Compound & System & Theory & Remark & Initial-state Ga 1s core-level shift (CLS) from the mean Ga binding energy in the defect-free film [eV] \\
\hline
amorphous InGaZnO4 of low density (4.75 g/cm³) & Ga atom (neighbours O at 1.77, 1.82, 1.85 and 1.88 Å; nearest metal In at 3.03 Å), defect-free, quenched sample 7 & r2SCAN meta-GGA & not checked against measurements; a learned potential made the glass & -0.70 \\